First-principles data

| compound | symmetry | case | theory | remark | result |
|---|---|---|---|---|---|
| V₃WSi₂C₆ | P3m1, No. 156 | ordered, space group P3m1, 0% unlike pairs | r²SCAN | doubtful: the average over energy may be far from the value at the Fermi level itself, and can even change the other way | DOS within ~0.4 eV of EF 0.468 states/eV per atom |
| HfIrNi | Cmcm, No. 63 | - | HISS | - | calculated energy gap 0.00 eV |
| FePd₅ | Cmmm, No. 65 | - | LDA | - | DOS within ~0.2 eV of EF 0.997 states/eV per atom; spin polarization around the Fermi energy -32.11 %; maximum site-projected spin moment 3.146 μ_B; magnetocrystalline anisotropy energy (MAE, easy axis positive) -0.076 meV per atom; Ku -0.865 MJ/m³; element-resolved orbital moment for the most magnetic element 0.092 μ_B |
| Zn₂As₂O₇ | P1̄, No. 2 | - | GGA-PBEsol | - | electron band mass 0.29 m₀ |